Calculated properties

DFT (LDA) predicts that the (11-20) surface of Sn2AsI (space group R-3m) (4.2 Å film) has an electron affinity χ of 3.90 eV.
DFT (PBE) gives a neutral Mo monovacancy (V_Mo) in Cr3Si-type Mo₃Al (cell size N_atoms = 32) a DOS near E_F (about ±0.4 eV) of 0.577 states/eV per atom.
MS2 predicts that Te incorporated on the I sublattice (Te_I) in a sheet of NbS₂I₂ (dopant: Te, 25%) has an electron affinity χ of 5.36 eV.
DFT (PBEsol) predicts that the TiVN₂ (1 1 0) surface (space group P4/mmm) (10.3 Å thick film) has an E_surf of 1.30 J/m^2.
DFT (r2SCAN) gives H₄MgZnO₄ (space group C2/m) (remark: doubtful) a hole effective mass (harmonic mean over directions) of 1.354 m_0.
PET-MAD-S 1.6 (machine-learned potential) gives the TaNbCN (1 0 0) surface (space group Imm2) (4.5 Å thick film) an E_surf of 3.27 J/m^2.
PET-OMat-S (machine-learned potential) predicts that Zn2PI (space group P3m1) has an atomic volume of 28.0 Å3/atom.
DFT (PBEsol) gives the (11-20) surface of BAlNP (space group R3m) (6.3 Å film) an ionisation energy of 5.26 eV.
DFT (r2SCAN) predicts that a neutral Na monovacancy (V_Na) in NaAg₂ (space group Fd-3m) (cell size N_atoms = 24) has an average outward displacement of the defect's nearest neighbors of -0.026 angstrom and a maximum host-atom displacement of 0.181 angstrom.
PBEsol+D3(BJ) gives a film with its surfaces parallel to the (110) planes of InSb (thickness ≈ 14 Å, N substituted for the outermost Sb) a calculated VBM–CBM gap of 0.00 eV.
DFT (PBEsol) gives a neutral Pb monovacancy (V_Pb) in KPb₂ (space group Fd-3m) (supercell of 24 atoms, under potassium-rich conditions) a defect formation energy of 0.54 eV.
PBE+D4 gives a sheet of BP an ionisation energy of 5.31 eV.